{"formula": "clean (0001) surface of ruthenium", "case": "surface Ru atom (bonded to H and 9 Ru; level with the adsorbate-free surface's top heavy atom; one of 2 alike) beside the adsorbed product of the step RuCp2 → C10H9Ru* + H* (RuCp2 dissociates at a C-H bond of a ring), adsorbed at a surface density of 0.99 × 10¹⁴ per cm²", "xc": "PBEsol ΔSCF on r²SCAN+rVV10 geometries", "remark": "its lab check passed, but had no case like this; the product may have lower forms", "Fermi-referenced Ru 3d5/2 XPS binding energy calibrated to a single measured peak [eV]": 279.70, "Ru 3d5/2 chemical shift referenced to the substrate's own Ru 3d5/2 line [eV]": -0.29}